K2NiF4-type dicalcium germanate, +1.5% biaxial strain in the (100) plane; PBEsol; electron effective mass: 0.42 m_e